Simulation summary

| Compound | Case | Functional | Smallest interatomic distance between non-bonded adsorbate H and surface Ge atoms [Å] | Largest Δd(Si-C) on adsorption [Å] |
|---|---|---|---|---|
| SiMe4 adsorbed on bare Ge(100), with buckled dimers (p(2×2)) | coverage 0.78 per nm², intact | r²SCAN+rVV10 | 2.74 | 0.013 |